Calculations on TeO3 (Pnma) (at 300 K) with r2SCAN meta-GGA yield a phonon frequency at which cumulative κ_lat reaches 50% of the total of 107 cm-1 and a phonon frequency at which cumulative κ_lat reaches 90% of the total of 171 cm-1.

With r²SCAN+U, we obtain for Ba3Ta2MoO9 (P-3m1) (at 600 K) a phonon frequency at which cumulative κ_lat reaches 50% of the total of 72 cm-1 and a phonon frequency at which cumulative κ_lat reaches 90% of the total of 303 cm-1.

Calculations on La2HfO5 (C2/c) (at 300 K) with r2SCAN meta-GGA yield a phonon frequency at which cumulative κ_lat reaches 50% of the total of 51 cm-1 and a phonon frequency at which cumulative κ_lat reaches 90% of the total of 231 cm-1.

With r2SCAN meta-GGA, we obtain for hexagonal Li2O2 (P63/mmc) (at 300 K) a phonon frequency at which cumulative κ_lat reaches 50% of the total of 185 cm-1 and a phonon frequency at which cumulative κ_lat reaches 90% of the total of 337 cm-1.

With r2SCAN meta-GGA, we obtain for Ca4PtO6 (R-3c) (at 300 K) a phonon frequency at which cumulative κ_lat reaches 50% of the total of 75 cm-1 and a phonon frequency at which cumulative κ_lat reaches 90% of the total of 246 cm-1.

Calculations on BaGa2SiSe6 (P1) (at 600 K) with r²SCAN+rVV10 yield a phonon frequency at which cumulative κ_lat reaches 50% of the total of 30 cm-1 and a phonon frequency at which cumulative κ_lat reaches 90% of the total of 105 cm-1.

With r²SCAN+U, we obtain for Ga4V2O9 (P-3c1) (at 600 K) a phonon frequency at which cumulative κ_lat reaches 50% of the total of 82 cm-1 and a phonon frequency at which cumulative κ_lat reaches 90% of the total of 227 cm-1.

With r²SCAN+U, we obtain for cubic RbNiF3 (Pm-3m) (at 300 K) a phonon frequency at which cumulative κ_lat reaches 50% of the total of 78 cm-1 and a phonon frequency at which cumulative κ_lat reaches 90% of the total of 226 cm-1.